formation of OsO$_2$(SiH$_3$O)(OH) from OsO$_4$ and SiH$_4$ via gas-phase addition by ωB97X-D3(BJ) → q$_{Hirshfeld}$(Os) in the product 0.77 e, q$_{Hirshfeld}$(Si) in the product 0.38 e
formation of OsO$_3$(OH)$_2$ from OsO$_4$ and H$_2$O via gas-phase addition by ωB97X-D3(BJ) → q$_{Hirshfeld}$(Os) in the product 0.93 e
formation of OsO$_2$(SiH$_3$O)$_2$ from OsO$_4$ and Si$_2$H$_6$ via gas-phase addition by ωB97X-D3(BJ) → q$_{Hirshfeld}$(Os) in the product 0.80 e, Hirshfeld charge on the less positive Si at the reaction site in the product 0.36 e, Hirshfeld charge on the more positive Si at the reaction site in the product 0.39 e